Calculations on the vacancy–hydrogen complex (V_Si–Hᵢ) in hafnon (HfSiO₄) with DFT-HSE06 yield a metastable (-1/-2) level relative to the valence band maximum of 2.50 eV, a metastable (-1/-2) level's depth below the conduction band minimum of 4.74 eV, a metastable (-2/-3) level relative to the valence band maximum of 2.64 eV and a metastable (-2/-3) level's depth below the conduction band minimum of 4.60 eV.

Calculations on the carbon–hydrogen complex (C_N–Hᵢ) in AlN with DFT-HSE06 (remark: C_N–H_i(+4) may not be converged) yield a metastable (+4/+3) level relative to the valence band maximum of 0.51 eV and a metastable (+4/+3) level's depth below the conduction band minimum of 5.09 eV.

Calculations on the aluminum–aluminum complex (Al_Ge–Al_Ge) in alpha-quartz GeO₂ in P3₁21 with DFT-r2SCAN (remark: the host may rearrange around Al_Ge–Al_Ge(0)) yield a metastable (0/-1) level relative to the valence band maximum of 0.62 eV.

Calculations on the aluminum–oxygen complex (Al_Si–O_N) in β-Si₃N₄ in P6₃/m with DFT-HSE06 (remark: the host may rearrange around Al_Si–O_N(-2)) yield a metastable (-1/-2) level relative to the valence band maximum of 4.16 eV and a metastable (-1/-2) level's depth below the conduction band minimum of 1.61 eV.

With DFT-HSE06, we obtain for the boron–vacancy complex (B_Si–V_N) in sinoite (Si₂N₂O) (remark: B_Si–v_N(+2) can rearrange into a lower defect; B_Si–v_N can rearrange into a lower defect) a metastable (+2/+1) level relative to the valence band maximum of 1.34 eV and a metastable (+2/+1) level's depth below the conduction band minimum of 5.26 eV.

With DFT-HSE06, we obtain for the carbon–nitrogen complex (C_O–N_O) in baddeleyite-type HfO₂ (remark: a level of C_O–N_O may be missing) a metastable (-1/-2) level relative to the valence band maximum of 4.07 eV, a metastable (-1/-2) level's depth below the conduction band minimum of 1.61 eV, a metastable (-2/-3) level relative to the valence band maximum of 3.29 eV and a metastable (-2/-3) level's depth below the conduction band minimum of 2.39 eV.

With DFT-r2SCAN, we obtain for the carbon–oxygen complex (C_Si–Oᵢ) in quartz (SiO₂) in P3₂21 a metastable (0/-1) level relative to the valence band maximum of 3.89 eV.

Calculations on the vacancy–vacancy complex (V_Hf–V_O) in monoclinic HfZrO₄ in Pc (an ordered alloy) with DFT-HSE06 (remark: v_Hf–v_O(-6) may not be converged) yield a metastable (-5/-6) level relative to the valence band maximum of 5.48 eV and a metastable (-5/-6) level's depth below the conduction band minimum of 0.10 eV.

With DFT-HSE06, we obtain for the vacancy–vacancy complex (V_O–V_Sn) in rutile SnO₂ in P4₂/mnm (remark: v_O–v_Sn can rearrange into a lower defect) a metastable (0/-1) level relative to the valence band maximum of 1.46 eV and a metastable (0/-1) level's depth below the conduction band minimum of 1.38 eV.

Calculations on the silicon–vacancy complex (Si_Ga–V_As) in GaAs with DFT-r2SCAN (remark: Si_Ga–v_As can rearrange into a lower defect) yield a metastable (+2/+1) level relative to the valence band maximum of 0.42 eV and a metastable (+1/0) level relative to the valence band maximum of 0.20 eV.

With DFT-HSE06, we obtain for Li on Ga's site next to a vacancy of N in wurtzite GaN in P63mc a metastable (+1/0) level relative to the valence band maximum of 1.38 eV, a metastable (+1/0) level's depth below the conduction band minimum of 1.82 eV, a metastable (0/-1) level relative to the valence band maximum of 1.20 eV and a metastable (0/-1) level's depth below the conduction band minimum of 2.00 eV.

With DFT-HSE06, we obtain for hydrogen in an interstitial position in 4H-SiC a metastable (+1/0) level relative to the valence band maximum of 2.34 eV, a metastable (+1/0) level's depth below the conduction band minimum of 0.80 eV, a metastable (0/-1) level relative to the valence band maximum of 1.20 eV and a metastable (0/-1) level's depth below the conduction band minimum of 1.94 eV.